Calculated properties

bare Cu(111), O atom (bonded to H and O) of intact adsorbed H2O2, coverage 1.14 per nm² by RPBE ΔSCF on r2SCAN+rVV10 geometries (remark: not checked against measurements; at best metastable, as a reacted form is lower) → ΔBE(O 1s) vs. O bonded to H and O in H2O2(g), adsorbate-free work function added -4.27 eV
a shorted capacitor of tetragonal (P4mm) BaTiO3 (001) between Ru-ended RuAl(001) electrodes, 17 cation planes thick, ending in TiO2, CsCl-type RuAl strained to fit the film, abrupt single-domain model, at the interface that the polarization points away from by r2SCAN+rVV10 (remark: not checked against measurements; the electrode is strained by up to 5.9%) → interplanar distance from the film's interfacial cation layer to the nearest electrode plane 2.10 angstrom, out-of-plane buckling of the electrode's atomic layer adjacent to the film 0.00 angstrom, Bader charge summed over the near half of the electrode, per interface area 1.38 e/nm², average atoms-in-molecules (AIM) charge q(O) of the film's outermost oxygen -1.18 e, maximum height of the film's O atoms above its outermost cation plane 0.05 angstrom
clean molybdenum (110) surface, reaction MoO2Cl2 → MoO2Cl* + Cl* at a full inhibitor layer of thiophene (bound by thiophene → C4H4S*; 2.6 per nm²), less one molecule per cell,, supercell area 1.54 nm², p_gas = 10 Pa by transition-state theory on rev-vdW-DF2//r2SCAN+rVV10 (remark: not checked against measurements; the product can fall back, so it assumes a further step that takes 1 s; with estimated vibrations) → log10(net TOF / s⁻¹) at 250 °C, without competing reactions -4.5, log10(net TOF / s⁻¹) at 400 °C, without competing reactions -3.5, log10(net TOF / s⁻¹) at 550 °C, without competing reactions -2.9
aqueous reaction with reactants CH3C(O)OOH and SiH2(OH)(SbH2) and products CH3COOH and SiH2(OH)(OSbH2), un-ionized molecules at 1 M in pure water, without explicit solvation by r2SCAN-D4/SMD//B3LYP-D4 (remark: checked against only a few measurements) → ΔG of reaction (25 °C) -408.2 kJ mol⁻¹
one Fe atom on a free-standing octahedral (1T) PtS2 monolayer missing one S atom from the upper face and a nearest S atom from the lower face, as adsorbed, periodic sheet model with 46 atoms by HSE06+rVV10 on r2SCAN+rVV10 geometries → highest occupied eigenvalue aligned to the electrostatic vacuum potential on the atom's side -5.81 eV, LUMO energy relative to the vacuum level on the atom's side -4.81 eV
the reaction CH2NH* → CH2N* + H* on Si-terminated CoSi2(111) by harmonic transition-state theory on RPBE//rev-vdW-DF2 → log10 of the forward rate constant in s⁻¹ at 200 °C -0.2, log10 of the forward rate constant in s⁻¹ at 300 °C 2.2, log10 of the forward rate constant in s⁻¹ at 400 °C 3.9, log₁₀(k_−1/s⁻¹), reverse step, per site with θ = 1 for each reacting adsorbate, T = 300 °C 0.9, log₁₀ of the surface reaction probability per collision from the gas phase at 300 °C -8.6
oxygen interstitial (O_i) in a-In-Ga-Zn-O with In:Ga:Zn = 1:2:1, at a site where it rests at charge 0 as a peroxide ion, with O bonded to In at 2.11 Å, Zn at 2.11 Å, and O bonded to Ga at 1.85 Å, In at 2.32 Å by HSE06 hybrid DFT (remark: a learned potential made the glass; not checked against measurements, and a related check on crystals missed; the RPA puts such levels lower in energy; one site in one model) → (-2/0) transition level below the conduction band 1.34 eV
SiH2Cl2 adsorbed on Si-terminated TaSi2(10-12) by rev-vdW-DF2 (remark: some starts fell apart, so it may be short-lived) → adsorption zero-point energy difference, adsorbed minus free state -0.04 eV, Bader charge on the adsorbate (net) -0.70 e, adsorption-induced work function shift Δφ for a surface area of 1.53 nm² per adsorbate 0.14 eV, highest harmonic wavenumber of the adsorbate 1473 cm^-1
structurally rearranged, initially clean (001) face of monoclinic HfO2 that has adsorbed 17.1 HF molecules per square nanometer, in-plane supercell area: 1.05 nm2 by r2SCAN+rVV10 (remark: a rebuilt layer, which a real surface needn't reach; from a provisional projection) → average ICOHP per intact O–Hf backbond prior to modification, for raised surface O coordinated to 2 added H -7.37 eV, average ICOHP(O–Hf) after modification over the back bonds that remain intact for a lifted surface O bound to 2 added H -3.19 eV
Ca1 Ge2 Ir2 (I4/mmm, no. 139), crystal structure from r2SCAN by r2SCAN + Boltzmann transport with a constant relaxation time (remark: this method missed its lab check on Hall coefficients for a constant mean free path) → weak-field ordinary Hall coefficient at 295 K with the magnetic field along the a axis 3.83 ×10⁻¹⁰ m³/C, 295 K low-field ordinary Hall coefficient (B along c, electrons negative, holes positive) -0.611 ×10⁻¹⁰ m³/C, low-field ordinary Hall constant at 295 K, averaged over field directions (positive if hole-like) 2.35 ×10⁻¹⁰ m³/C
S1 Zn1 (F-43m, no. 216), APB on (110), one fault every 30 Å, translated parallel to the plane from the ideal position, compressed 3% perpendicular to it at constant stress, mechanical work included by TASK on r2SCAN geometries (remark: not checked against measurements) → calculated bandgap narrowing 2.273 eV, valence band edge shift with respect to the perfect crystal 1.159 eV, conduction-band-edge shift with respect to the defect-free crystal, ΔE_CBM -1.114 eV
initially clean w-ZnO(10-10) after exchanging 1.5 O per nm² for 2 Br each, in-plane supercell area: 1.34 nm2 by HSE06//r2SCAN+rVV10 → change in vacuum level on surface modification, aligned to the potential in the slab interior 0.55 eV
amorphous Ta2O5 with 4.7 OH per nm², reaction Hf(OiPr)4 → Hf(OiPr)3* + OiPr* (Hf(OiPr)4 = tetraisopropoxohafnium), 1.27 nm² cell by ωB97M-V//r2SCAN+rVV10 (remark: r2SCAN+rVV10 missed its lab check on barriers; crowded by its periodic images; one patch of a glass that a learned potential made; the saddle may be that of another motion; the slab has a lower form) → transition-state level, with the zero of energy at the separated reactants -2.05 eV
the reaction Ru(C2H5)Cp(CO)2* + H* → Ru(C2H5)(CO)2* + CpH* on Ru(0001) precovered with 10.1 H per nm², 1.59 nm² cell by rev-vdW-DF2 (remark: this method missed its lab check on clean surfaces' barriers; the layer rearranges into a higher form than its reference, and a lower one may exist; the search may have missed a lower arrangement of the layer; a lower path, on which other bonds change too, may exist; only an estimate, as no saddle converged; the clean surface's cell may differ in width; the clean surface's value is doubtful) → E_TS(covered) − E_TS(clean), both relative to the gas phase 1.52 eV
O vacancy (V_O) in an MIM stack of monoclinic ZrO2(010) with TiN(001) electrodes, 5.5 more O atoms/nm², in monoclinic ZrO2, 9.4 Å from the outermost electrode layer at interface 2, site with 3 Zr nearest neighbours, areal density 9.2×10¹³ cm⁻² by LAK (remark: one site in one model; a lone defect's would differ; not checked against measurements) → E_form (E_F = electrode Fermi level, μ referenced to molecular O2) 5.95 eV, scavenging energy to move this site's O into the electrode (negative if favourable), on an inner site of the electrode's N, which is pushed towards the interface or into it 5.26 eV, scavenging energy for moving this site's O into an existing N vacancy in the electrode (negative = favourable) 1.23 eV, segregation energy of this site's O to the nearer interface (negative = segregation favored) 4.00 eV
2H-WSe2 (space group P63/mmc) with V replacing 2% of the W atoms (3.2×10²⁰ cm⁻³), bulk layered structure, periodically repeated neutral impurities, r2SCAN+rVV10 lattice of the pure host, spin-orbit coupling not included by TASK on r2SCAN+rVV10 geometries (remark: not checked against measurements) → VBM shift upon doping, with host-core alignment 0.058 eV, spectral weight P_Km(k) of the valence band edge state 95 %, V share of the VB edge 6.3 %, doping-induced conduction band edge shift (aligned at the host cores) 0.016 eV, fraction of spectral weight preserved at the conduction band edge 99 %, CBM weight on V 2.3 %
gaseous ZnCl(StBu)⁺, doublet, cation of: (tert-butanethiolato)chlorozinc by ωB97X-D3(BJ) → zinc–chlorine distance 2.056 angstrom, zinc–sulfur distance 2.249 angstrom, θ_Cl-Zn-S 176 °
wurtzite Al0.75Sc0.25N with Zn on 4.17% of the cation sites and O on 4.17% of the anion sites, stress-free, one quasi-random Al34Sc12Zn2N46O2 cell by r2SCAN meta-GGA (remark: the same calculation in r2SCAN+rVV10 missed its lab check) → optical dielectric constant normal to the c-axis 4.77, high-frequency relative permittivity ε_∞ along c 4.97
a-TiO2 (4.1 OH/nm²), reaction [C5H7O2]* + MoO2Cl2 → Cl* + [C5H7O2]MoO2Cl* at a full inhibitor layer of acetylacetone (enol) (bound by Hacac + OH* → C5H7O2* + H2O; 2.0 per nm²), less one molecule per cell,, 1.46 nm² periodic slab model by r2SCAN+rVV10 (remark: not checked against measurements; one patch of a glass that a learned potential made) → transition-state level, with the zero of energy at the separated reactants 0.07 eV, activation energy E_a referenced to the adsorbed state 1.19 eV, final-state energy with products adsorbed, relative to reactants at infinite separation -0.86 eV
a shorted capacitor of wurtzite AlN (0001) between NbN(110) electrodes, 8 cation planes thick, rock-salt NbN strained to fit the film, abrupt single-domain model by LDA on r2SCAN+rVV10 geometries (remark: the same calculation in r2SCAN+rVV10 missed its lab check; includes any change in the interface's bonding) → change in electron Schottky barrier height on polarization reversal (P away from minus toward the electrode) 0.66 eV
gaseous Mo(CH3O)Cp(CO)2 by ωB97X-D3(BJ) → permanent electric dipole moment (μ) 2.94 D
reduced-density amorphous InGaZnO4 (ρ = 5.24 g cm⁻³), metal with a share of the trapped electrons at an O vacancy holding one H (charge -1; with two electrons trapped on metals) by LAK ΔSCF on r2SCAN geometries (remark: not checked against measurements; a learned potential made the glass; some sites may ionize in a larger cell; most sites are probably less stable than at charge +1) → 1σ of the Ga 2p CLS (N = 7 sites with Ga as that atom) 0.27 eV, 1σ of the Zn 2p CLS (N = 8 sites with Zn as that atom) 0.34 eV
Si-terminated HfSi(210) (unit cell with b < c < a) with an adsorbed layer of CO, periodic surface cell of 1.07 square nanometres by optB88-vdW//rev-vdW-DF2 (remark: not checked against measurements; a forced packing, past saturation) → average chemisorption or physisorption energy per adsorbate at 15.0 per nm², negative if bound -0.64 eV
a free-standing (110) film of 8 cation layers cut from tetragonal (P42/nmc) Hf0.5Zr0.5O2, indexed on a 3.6 × 3.6 × 5.2 Å cell, Hf and Zr in alternate planes, in-plane lattice relaxed, with areas as cut, bare by r2SCAN+rVV10 (remark: the same calculation in HSE06 missed its lab check; the k-mesh can miss a band edge) → ionisation energy from the bulk band edge (mean of both faces) 8.29 eV
additional N atom in a-W2N, mean across supercells, equilibrium occupancy θ = 0.5 at the most stable site, ideal N2 gas by PBEsol on rescaled r2SCAN geometries (remark: not checked against measurements; the glass itself settled at a site, which makes this unsure; a learned potential made the glass) → decadic logarithm of the 25 °C gas pressure in bars -47.6, decadic logarithm of the 100 °C gas pressure in bars -36.2, decadic logarithm of the 400 °C gas pressure in bars -16.0
Al3 Ni2 (P-3m1, no. 164), V_Al–C complex, most stable Al vacancy site, C with 4 Ni and 1 Al neighbors by PBEsol on rescaled r2SCAN geometries (remark: not checked against measurements) → binding energy of interstitial carbon to the vacancy excluding ZPE (positive for attraction) 1.70 eV, trapping energy of interstitial carbon at the vacancy (positive if trapping is favourable, including r2SCAN zero-point energy) 1.76 eV
alpha-Al2O3 (R-3c, no. 167), Zr incorporated on the Al sublattice (Zr_{Al}), charge 0, spin 1/2, about C1 symmetry, nucleus: Al with 6 O at 1.84 to 2.01 Å, 3.5 Å from the atom with the most spin by PBEsol on HSE06 geometries (remark: the isotropic part lacks core polarization) → isotropic hyperfine parameter a for ²⁷Al 28.9 MHz, axial part b of the aluminum-27 hyperfine interaction (A∥ = A_iso + 2b) 1.52 MHz
Si3H8(a) → SiH3SiHSiH3(a) + H(a) on Si-terminated t-MoSi2(112) predosed to a coverage of 12.1 O atoms/nm², periodic surface cell of 1.24 square nanometres by harmonic transition-state theory on optB88-vdW//rev-vdW-DF2 (remark: the same calculation in rev-vdW-DF2 missed its lab check on clean surfaces' barriers; the layer has a lower arrangement that the search missed; the surface itself rearranges; may include a further rebuilding of the surface) → log10 of the reactive uptake coefficient at 300 °C, excluding site blocking by the layer -8.3
isolated system of one neutral chromium atom and one neutral copper atom, lowest electronic state located, positive if the negative end points away from Cu by scalar-relativistic r2SCAN → dipole moment at a separation of 0.25 Å -0.28 D, dipole moment at a separation of 0.3 Å 0.70 D, dipole moment at a separation of 0.35 Å -2.01 D, dipole moment at a separation of 0.4 Å -3.35 D, dipole moment at a separation of 0.45 Å -2.77 D, dipole moment at a separation of 0.5 Å -2.34 D
amorphous indium zinc oxide with an atomic In:Zn ratio of 5:1, O atom (bonded to 3 In and 1 Zn; 3.33 Å from the defect) at interstitial H (charge +1; as a hydroxyl; nearest metals In at 2.6 Å, In at 2.7 Å, In at 2.7 Å, In at 2.8 Å and In at 3.0 Å) by HSE06 on r2SCAN geometries (remark: such values missed their lab check; a learned potential made the glass) → nuclear quadrupole coupling constant C_Q of ¹⁷O 3.86 MHz
Si-I, Te–S defect pair (Te_{Si}–S_{Si}), charge 0, atom: S with 3 Si at 2.31 Å, part of the defect by PBEsol ΔSCF on r2SCAN geometries (remark: such values missed their lab check, which had only other elements; one k-point can split like atoms by about 0.3 eV; less sure, as charge may have moved towards the hole) → S 2p BE shift referenced to the sulfur-on-silicon defect with charge 0 -0.66 eV
unsupported (101) nanosheet comprising 6 cationic layers of t-HfO2 (P42/nmc), indexed on a 3.6 × 3.6 × 5.2 Å cell, 1×2 cell, bare, doped with 1 Si for Hf per 89 Å² cell, dopants in the second cation layer by r2SCAN+rVV10 (remark: this method missed its lab check) → energy of segregation from the middle of the slab (negative if exothermic) -0.242 eV per Si